Simulation summary

hexagonal close-packed Pb, (0001) surface, 8.8 Å thin film
functional: PET-MAD-S 1.6 (machine-learned potential)
surface energy: 0.36 J/m2
experiment: Pb (fcc, Fm-3m): mean surface energy = 0.56 J/m²